When Ga3MoZr4 (space group I4/mcm, no. 140) is calculated with PBEsol, the E_form is -0.5 eV per atom.

We ran PET-OMat-S (machine-learned potential) on BiCuSr (space group R3m, no. 160) and found that its E_form is -0.4 eV per atom.

We ran r2SCAN on the (10-10) surface of AuBaPd2 (space group R-3m, no. 166) (8.0 Å thick film) and found that its work function φ is 3.6 eV.

We ran mBEEF on the (010) surface of Ag2S4SiZn (space group Pmn21, no. 31) (13.8 Å thick film) and found that its ionization energy is 5.7 eV.